Computed values

Q: What does a mean-field microkinetic model on rev-vdW-DF2 (worse than guessing on published processes) give for thermal ALD of TiSi2 on Si/Ti-terminated C54-TiSi2(131) (axes a < b < c) from Ti(CH3CH(CH3)O)4, then SiHCl3, then H2 (doses: 10 Pa for 2 s then 100 Pa for 10 s then 100 Pa for 10 s, with 5 s purges) (remark: this model missed its lab check; growth from the precursor alone may be false; the model has no sink for the precursor's carbon, so any that stays limits growth; some by-products' volatility is assumed; saturation is unsure, as dense layers rebuild the surface; etching, with solid SiO2 favoured; that may be false, as this functional puts deposition too far uphill; etching may be this functional's error)?
A: The net growth per cycle (GPC) of Si at 400 °C is -2.3 atoms/nm² and the net growth per cycle (GPC) of Ti at 400 °C is -1.1 atoms/nm².